Calculated properties

Task: estimate the AM05+U result for melilite-type Sr$_2$CuSi$_2$O$_7$.
Answer: largest spin moment on one atom 0.781 μB